DFT results

| crystal | case | theory | remark | result |
|---|---|---|---|---|
| adsorbate-free β-Si3N4(0001) | surface N atom (bonded to 2 Si, and to W of the adsorbate; 0.2 Å below the adsorbate-free surface's top heavy atom) beside the adsorbed product of the step WF5* → WF4* + F* (earlier: WF6 dissociates at its bond to F), adsorption density 0.67 nm⁻² | PBEsol ΔSCF on r²SCAN+rVV10 geometries | its lab check passed, but had no case like this; the surface is metastable, as it has a lower form; the product may have lower forms; less sure, as electrons probably drifted into a level that the hole pulls down | binding energy Eb of the nitrogen 1s level with respect to the vacuum level of the surface without adsorbates (calibrated to one measured line) 403.80 eV; N 1s core-level shift with respect to the substrate line 0.99 eV |
| monoclinic HfO2(010) sandwiched between TiN(001) electrodes with an excess of 7.5 O atoms/nm² | added N atom (bonded to 2 Ti at 1.78 to 1.96 Å and 1 Hf at 2.05 Å; 1.5 Å into the monoclinic HfO2(010) from the electrode's outer plane) at N on O's site (1.5 Å into the monoclinic HfO2(010) from the electrode's outer plane) in a stack | PBEsol ΔSCF on r²SCAN geometries | atoms' shifts narrowly missed their lab check; one small model of the interface; includes a wider rearrangement of the stack | N 1s BE (vs. EF, calibrated to one measured line) 395.68 eV; N 1s BE shift vs. the mean BE inside the defect-free electrode -1.61 eV; N 1s ΔBE (initial-state part, ref. mean BE inside the electrode without the defect) -1.78 eV; ΔEB(N 1s), final-state component, with zero at the mean line inside the electrode of the defect-free stack 0.17 eV |